First-principles data

We ran DFT-r2SCAN on an O atom (bonded to 3 Ga at 1.84 to 1.96 Å) in amorphous InGaZnO₄ (defect-free, melt-quenched sample 7) (remark: such values missed their lab check; a learned potential made the glass) and found that its nuclear quadrupole coupling constant C_Q of ¹⁷O is 4.83 MHz and its quadrupole asymmetry parameter η is 0.41.